We ran r²SCAN, static, by perturbation theory on CsAu(IO3)4 (space group P1, triclinic) and found that its powder d_eff in the static limit is 11.14 pm/V and its static second-harmonic d coefficient for like polarizations in the most favorable direction is 19.89 pm/V.

When LiZnVO4 (space group Pc, monoclinic) is calculated with r²SCAN, static, by perturbation theory, the powder d_eff in the static limit is 3.26 pm/V and the static second-harmonic d coefficient for like polarizations in the most favorable direction is 5.26 pm/V.

When Y2AlNbO7 (space group Cm, monoclinic) is calculated with r²SCAN, static, by perturbation theory, the powder d_eff in the static limit is 1.64 pm/V and the static second-harmonic d coefficient for like polarizations in the most favorable direction is 3.65 pm/V.

When BeSnF4 (space group C2, monoclinic) is calculated with r²SCAN, static, by perturbation theory, the powder d_eff in the static limit is 0.61 pm/V and the static second-harmonic d coefficient for like polarizations in the most favorable direction is 1.02 pm/V.

When LiCdPSe4 (space group I-4, tetragonal) is calculated with r²SCAN, static, by perturbation theory, the powder d_eff in the static limit is 20.53 pm/V and the largest static nonlinear optical coefficient d for parallel polarisations is 28.04 pm/V.

When NaZnVO4 (space group Pc) is calculated with r²SCAN, static, by perturbation theory, the powder d_eff in the static limit is 3.36 pm/V and the static second-harmonic d coefficient for like polarizations in the most favorable direction is 5.14 pm/V.

We ran r²SCAN, static, by perturbation theory on RbSeCN (space group Cm, monoclinic) and found that its powder d_eff in the static limit is 2.63 pm/V and its static second-harmonic d coefficient for like polarizations in the most favorable direction is 5.62 pm/V.

We ran r²SCAN, static, by perturbation theory on RbSb3O4Cl2 (space group Amm2, orthorhombic) and found that its powder d_eff in the static limit is 7.75 pm/V and its static second-harmonic d coefficient for like polarizations in the most favorable direction is 9.73 pm/V.

When KBiTi2O6 (space group R3, rhombohedral) is calculated with r²SCAN, static, by perturbation theory, the powder d_eff in the static limit is 16.46 pm/V and the static second-harmonic d coefficient for like polarizations in the most favorable direction is 26.00 pm/V.

When SrTeO3 (space group P1, triclinic) is calculated with r²SCAN, static, by perturbation theory, the powder d_eff in the static limit is 2.76 pm/V and the static second-harmonic d coefficient for like polarizations in the most favorable direction is 4.40 pm/V.

When Sn2(BO3)I (space group P321, trigonal) is calculated with r²SCAN, static, by perturbation theory, the powder d_eff in the static limit is 0.52 pm/V and the largest static nonlinear optical coefficient d for parallel polarisations is 0.75 pm/V.

When Pb2WO4F2 (space group Aea2, orthorhombic) is calculated with r²SCAN, static, by perturbation theory, the powder d_eff in the static limit is 3.30 pm/V and the largest static nonlinear optical coefficient d for parallel polarisations is 5.28 pm/V.